[r²SCAN] polar orthorhombic ZrO2 (space group Pca2_1) with 3.12% of the cations replaced by Ga and 3.12% by V, stress-free, one quasi-random Zr30GaVO64 cell: tr(ε^S)/3 (static, relative) = 29.1, κ along the long axis a (static, fixed strain) = 23.0, εb at fixed strain (static) = 31.4, static k value along the polar c axis at fixed strain = 33.0
[r2SCAN+rVV10] monoclinic (P21/c) Hf0.5Zr0.5O2 with Tb on 18.8% of the cation sites and compensating vacancies on 4.69% of the O sites, stress-free, one quasi-random Hf13Zr13Tb6O61 cell: tr(ε^S)/3 (static, relative) = 17.8, smallest principal value of εr^S (static) = 15.7, intermediate principal low-frequency dielectric constant at constant strain, ionic plus electronic = 18.4, largest principal static εr at constant strain = 19.3
[HSE] vacancy-compensated Li-doped Hf0.5Zr0.5O2 (monoclinic, P21/c) with 6.25% Li on cation sites and 4.69% vacancies on O sites, stress-free, one quasi-random Hf15Zr15Li2O61 cell: tr(ε^S)/3 (static, relative) = 17.4, smallest principal value of εr^S (static) = 15.3, intermediate principal low-frequency dielectric constant at constant strain, ionic plus electronic = 18.1, largest principal static εr at constant strain = 18.8
[r2SCAN+rVV10] polar orthorhombic (Pca21) HfO2 with Y on 3.12% of the cation sites and H on 1.56% of the anion sites, stress-free, one quasi-random Hf31YO63H cell: tr(ε^S)/3 (static, relative) = 20.9, κ along the long axis a (static, fixed strain) = 18.5, εb at fixed strain (static) = 22.4, static k value along the polar c axis at fixed strain = 21.6